NiCo3Si8 (Cmmm), at a pressure of 15 GPa; DFT-PBE; density of states within about 0.4 eV of the Fermi level 0.235 states/eV per atom
Sn3TaSe5Te3 (Pm); DFT (LDA); density of states within about 0.4 eV of the Fermi level 0.483 states/eV per atom
Ta5Ge3 (I4/mcm), +1.5% biaxial (001) strain at constant perpendicular cell length; DFT-PBE; density of states within about 0.4 eV of the Fermi level 0.404 states/eV per atom; energy relative to the unstrained cell 10.52 meV/atom; mean in-plane stress, positive in tension 6.553 GPa
RuTiW2O8 (P2/m), ε_biax = +3% in the (001) plane; DFT-r2SCAN; density of states within about 0.4 eV of the Fermi level 0.446 states/eV per atom
NbSn3S8 (Cmmm), at 1.5 GPa; SCAN; density of states within about 0.4 eV of the Fermi level 0.353 states/eV per atom
Ti4HfSe10 (P-3m1); DFT-PBE; density of states within about 0.4 eV of the Fermi level 0.296 states/eV per atom
Ga6Fe6Sc (Immm); DFT-PBE; density of states within about 0.4 eV of the Fermi level 0.499 states/eV per atom; spin polarisation near the Fermi level -21.76 %; largest spin moment on one atom 1.877 μB
Ni2FeMn (Cmmm); revTPSS; density of states within about 0.4 eV of the Fermi level 0.907 states/eV per atom; largest spin moment on one atom 2.969 μB
PdNiGeSi (Pm), at 9 GPa; DFT (LDA); density of states within about 0.4 eV of the Fermi level 0.272 states/eV per atom
NiPt3Ge2Si2 (Pm), uniaxially strained by +1.2% along [001]; vdW-DF-cx; density of states within about 0.4 eV of the Fermi level 0.298 states/eV per atom
RuTaS4 (P21/c), at a pressure of 5 GPa; DFT-r2SCAN; density of states within about 0.4 eV of the Fermi level 0.417 states/eV per atom
Ir2MoZrSi2 (Pmc21); DFT-PBEsol; density of states within about 0.4 eV of the Fermi level 0.497 states/eV per atom
Mo5B2Si (I4/mcm), at 5 GPa; DFT-r2SCAN; density of states within about 0.4 eV of the Fermi level 0.577 states/eV per atom
NbMoGe2Si2 (Pm), +1.5% biaxial strain in the (001) plane; SCAN; density of states within about 0.4 eV of the Fermi level 0.336 states/eV per atom
GeBi2Ga2Te7 (P-3m1); DFT-r2SCAN; density of states within about 0.4 eV of the Fermi level 0.289 states/eV per atom
Ti3NiSi8 (Pm-3m); DFT (LDA); density of states within about 0.4 eV of the Fermi level 0.633 states/eV per atom; shear modulus (Hill average) 31.18 GPa; Young's modulus (Hill average) 85.61 GPa; elastic constant C11 133.0 GPa; elastic constant C12 102.0 GPa; elastic constant C44 49.55 GPa